Simulation summary

clean Co(0001), surface Co atom (bonded to 9 Co, and to C and O of the adsorbate; 0.1 Å above the adsorbate-free surface's top heavy atom) beside intact adsorbed MeCHO, areal coverage of 1.19 per square nanometer | PBEsol ΔSCF on r2SCAN+rVV10 geometries (remark: about the mean of a spin-split line) | binding energy offset of the cobalt 2p3/2 photoemission peak from the substrate's own peak: -0.03 eV
clean CoSi2(111) with the surface stacking sequence Si/Co/Si, Co atom (in C2CoNO3; bonded to N and 2 C, and to Si and Co of the surface) of reacted Co(CO)3(NO) (split into C2CoNO3 (on Co and Si) and CO (on Co)), areal coverage of 0.91 per square nanometer | PBEsol ΔSCF on r2SCAN+rVV10 geometries (remark: its lab check passed, but had no case like this; other products may be lower; less sure for a transition metal in a compound) | binding energy offset of the cobalt 2p3/2 photoemission peak from the substrate's own peak: 1.35 eV